Simulation summary

Within r2SCAN+rVV10, the ligand transfer F* + BCl3 → Cl* + BFCl2, which hands Cl to a top Sc atom (originally bonded to 5 F; already with 1 Cl in place of as many F) on fivefold site on the (100) surface of ScF₃ (simulation cell with a 1.62 nm² cross-section parallel to the surface) is found to have a change in zero-point energy on adsorption, before reaction of 0.05 eV. Within r2SCAN+rVV10, the reaction O-H* + ZnMe2 → O-ZnMe* + CH4 (first ligand exchange) on hydroxylated m-HfO₂(1̄11) (2.3 terminal OH nm⁻², 2.3 bridging OH nm⁻²) (calculated in a cell of 1.31 square nanometers) (remark: includes a rearrangement of the surface; the reference surface relaxed to a lower form) is found to have a ΔZPE_ads (pre-reaction state) of 0.06 eV. The reaction SiCl4 → SiCl3* + Cl* (dissociative adsorption) on clean W(110) (cell cross-section 1.13 nm² parallel to the surface) was studied in r2SCAN+rVV10, where its zero-point vibrational contribution to ΔE_ads in the pre-reaction state equals 0.01 eV.